Calculated properties

| Compound | System | Functional | Theoretical band gap [eV] | experiment |
|---|---|---|---|---|
| olivine-type Mg2GeSe4 | r2SCAN-optimized structure | PBE0 | 3.11 | band gap 2.02 eV (orthorhombic, single crystal) |